Simulation summary

Q: What does r²SCAN give for Nb3Fe8Zn (P3m1)?
A: The ω_p,min over all directions is 1.38 eV, the maximum directional plasma frequency ω_p,max is 1.56 eV, the ω_p (E ∥ a) is 1.56 eV, the b-axis plasma frequency is 1.56 eV, the c-axis plasma frequency is 1.38 eV and the rms group velocity of electrons at the Fermi energy is 1.28 10⁵ m/s.

Task: estimate the r²SCAN result for Pd3Si (Pnma).
Answer: ω_p,min over all directions 2.50 eV, maximum directional plasma frequency ω_p,max 3.04 eV, ω_p (E ∥ a) 2.50 eV, b-axis plasma frequency 3.04 eV, c-axis plasma frequency 2.55 eV and rms group velocity of electrons at the Fermi energy 4.42 10⁵ m/s